Computed values

HfZrTa2Se8 in C2/m
functional: BEEF-vdW
remark: doubtful: it includes the strain energy of another functional's geometry
ΔH_f: -1.00 eV atom⁻¹

SrLaO4 in Cm
functional: PET-MAD-S 1.6 (machine-learned potential)
volume per atom: 16.1 A^3/atom

Na4InBr5, (100)-oriented slab, about 14 Å thick ({310} on the underlying cubic axes)
functional: vdW-DF3-opt2
electron affinity χ: 2.27 eV

CeSi2 (cerium disilicide) in I41/amd, (110)-oriented surface, 7.1 Å film
functional: r2SCAN+SOC
remark: doubtful: it includes the strain energy of another functional's geometry
γ_surf: 1.01 J m⁻²

keatite (silica), neutral vacant O site (Va_O) (site 3 of 3), 36-atom cell
functional: DD-PBE0
theoretical widest band gap in the vicinity of the Fermi level: 9.248 eV
theoretical energy separation between the highest filled and lowest empty states: 9.248 eV
observed: undoped SiO2 (amorphous, fused silica): band gap 9.0 eV (298 K)

CdC2N2S2 in C2/c
functional: DFT (PBEsol)
Hill-averaged shear modulus G_H: 6.04 GPa
Young's modulus (Voigt–Reuss–Hill average): 15.46 GPa
polycrystalline Poisson's ratio ν (Hill average): 0.280
v_L (polycrystal): 2.604 km s⁻¹
polycrystalline transverse sound velocity: 1.439 km s⁻¹
Debye temperature Θ_D from the average sound velocity: 180.2 K

Ba3ReO6 in I4/m
functional: r2SCAN meta-GGA
magnetic moment: 0.10 μB per atom

Mg2Zn5Te7 in Imm2, neutral Mg vacancy, 28-atom cell
functional: r2SCAN meta-GGA
average outward movement of the atoms coordinating the defect site: -0.173 angstrom
max. displacement of host atoms: 0.238 angstrom

Cs2AgNbS4 in P-1, Pb substituting for Ag, 1 in 4
functional: MS0
theoretical widest band gap in the vicinity of the Fermi level: 1.528 eV
theoretical energy separation between the highest filled and lowest empty states: 0.767 eV

(001)-oriented Pt3AgCu8 surface in C2/m, 19.2 Å film
functional: HSE06 hybrid DFT
D(E) averaged from about 0.2 eV below to about 0.2 eV above E_F: 0.217 states/eV per atom

Mg3Al2Pb10S15 in P1, close pair
functional: rev-vdW-DF2
remark: doubtful: it includes the strain energy of another functional's geometry
pair interaction energy (negative = attractive): -0.397 eV

Sr2SnO4 (strontium orthostannate) in P42/ncm
functional: DFT-LDA
remark: doubtful: it includes the strain energy of another functional's geometry
ΔH_f: -2.79 eV atom⁻¹

Ti3Pt2Zn in Pmma, Ti-site Hf (Hf_Ti) (next to 4 Pt, 4 Ti and 4 Zn), 1 in 12
functional: HSE06 hybrid DFT
D(E) averaged from about 0.4 eV below to about 0.4 eV above E_F: 0.366 states/eV per atom
spin polarisation of the electronic states near the Fermi level: 16.76 %

(100)-oriented Pd3Ni surface in I4/mmm, 5.7 Å film
functional: PBEsol+DMFT
largest persistent d-electron local moment in the paramagnet: 0.917 μ_B
max. d-shell μ_inst: 1.057 μ_B

La4AlGa3O12 in P-1
functional: HSE06 hybrid DFT
Hill-averaged shear modulus G_H: 95.66 GPa
Young's modulus (Voigt–Reuss–Hill average): 243.7 GPa
maximum phonon frequency at Γ (simulation cell): 731.7 cm^-1
mixing energy relative to LaGaO3 and LaAlO3 in the Pnma structure: 5.141 meV per atom
polycrystalline Poisson's ratio ν (Hill average): 0.274
v_L (polycrystal): 6.588 km s⁻¹

CoPtCuAl5, (110)-oriented slab, about 8 Å thick, with Ti for the outermost Al
functional: DFT (PBEsol)
WF: 4.34 eV